1. Ge2Bi2Te5 in Cm, No. 8, (001) in-plane biaxial strain of +1.6%: DFT (LDA) (remark: doubtful: the gap is so narrow that the bands may be crossed or inverted) calculated band gap 0.0 eV